compound & space group & functional & remark & result \\
\hline
PtPd2Mg & P4/mmm & DFT-r2SCAN & - & second-order elastic constant C$_{13}$ 145.9 GPa; second-order elastic constant C$_{33}$ 208.7 GPa; second-order elastic constant C$_{44}$ 81.30 GPa; VRH Poisson's ratio 0.351; longitudinal acoustic velocity (polycrystalline average) 4.468 km s⁻¹; transverse sound velocity v$_t$ of the polycrystalline aggregate 2.142 km s⁻¹ \\
YNiP$_2$ & I$\bar{4}$m2 & DFT-PBEsol & - & second-order elastic constant C$_{13}$ 85.09 GPa; second-order elastic constant C$_{33}$ 228.9 GPa; second-order elastic constant C$_{44}$ 104.0 GPa; unscreened plasma energy averaged over polarisation directions 4.471 eV; bare in-plane plasma frequency ω$_p$,ab 4.489 eV; free-carrier plasma energy in the c direction 4.435 eV \\
VRuCu$_2$ & P4/mmm & DFT-HSE06 & - & second-order elastic constant C$_{13}$ 139.6 GPa; second-order elastic constant C$_{33}$ 280.2 GPa; second-order elastic constant C$_{44}$ 109.1 GPa; VRH Poisson's ratio 0.355 \\
Ga$_2$AlP$_2$Sb & I$\bar{4}$m2 & DFT-PBEsol & - & second-order elastic constant C$_{13}$ 52.80 GPa; second-order elastic constant C$_{33}$ 106.9 GPa; second-order elastic constant C$_{44}$ 50.31 GPa; VRH Poisson's ratio 0.261; empirically estimated Vickers hardness 6.204 GPa; longitudinal acoustic velocity (polycrystalline average) 5.466 km s⁻¹ \\
SnHgSe$_2$ & R3m & DFT (LDA) & - & second-order elastic constant C$_{13}$ 9.19 GPa; second-order elastic constant C$_{33}$ 52.19 GPa; second-order elastic constant C$_{44}$ 11.33 GPa; VRH Poisson's ratio 0.247 \\
HfTiNbIn & P4mm & DFT-HSE06 & - & second-order elastic constant C$_{13}$ 89.80 GPa; second-order elastic constant C$_{33}$ 157.9 GPa; second-order elastic constant C$_{44}$ 80.50 GPa; VRH Poisson's ratio 0.297; longitudinal acoustic velocity (polycrystalline average) 4.569 km s⁻¹; transverse sound velocity v$_t$ of the polycrystalline aggregate 2.456 km s⁻¹ \\
Au$_{10}$CoNi & I4/mmm & DFT-PBEsol & not the ground state & second-order elastic constant C$_{13}$ 167.5 GPa; second-order elastic constant C$_{33}$ 193.3 GPa; second-order elastic constant C$_{44}$ 47.66 GPa; maximum local spin moment 1.770 Bohr magnetons; VRH Poisson's ratio 0.416; longitudinal acoustic velocity (polycrystalline average) 3.488 km s⁻¹ \\
ZrIr$_2$Ga & I4/mmm & DFT-PBEsol & - & second-order elastic constant C$_{13}$ 191.3 GPa; second-order elastic constant C$_{33}$ 326.2 GPa; second-order elastic constant C$_{44}$ 94.21 GPa; unscreened plasma energy averaged over polarisation directions 5.517 eV; bare in-plane plasma frequency ω$_p$,ab 2.716 eV; free-carrier plasma energy in the c direction 8.749 eV \\
Ti$_2$Pt & I4/mmm & DFT (LDA) & - & second-order elastic constant C$_{13}$ 146.8 GPa; second-order elastic constant C$_{33}$ 251.3 GPa; second-order elastic constant C$_{44}$ 106.4 GPa; VRH Poisson's ratio 0.317; longitudinal acoustic velocity (polycrystalline average) 5.250 km s⁻¹; transverse sound velocity v$_t$ of the polycrystalline aggregate 2.719 km s⁻¹ \\
Sr2PdSe & R-3m & DFT-PBEsol & - & second-order elastic constant C$_{13}$ 31.05 GPa; second-order elastic constant C$_{33}$ 67.56 GPa; second-order elastic constant C$_{44}$ 30.07 GPa; VRH Poisson's ratio 0.275; longitudinal acoustic velocity (polycrystalline average) 3.731 km s⁻¹; transverse sound velocity v$_t$ of the polycrystalline aggregate 2.080 km s⁻¹ \\
AlGa$_3$O$_4$F$_4$ & P3m1 & rVV10 & - & second-order elastic constant C$_{13}$ 77.63 GPa; second-order elastic constant C$_{33}$ 215.2 GPa; second-order elastic constant C$_{44}$ 47.08 GPa; VRH Poisson's ratio 0.338 \\
KHI$_2$ & I4/mcm & DFT-PBEsol & - & second-order elastic constant C$_{13}$ 5.63 GPa; second-order elastic constant C$_{33}$ 12.82 GPa; second-order elastic constant C$_{44}$ 3.88 GPa; VRH Poisson's ratio 0.275; longitudinal acoustic velocity (polycrystalline average) 2.246 km s⁻¹; transverse sound velocity v$_t$ of the polycrystalline aggregate 1.252 km s⁻¹ \\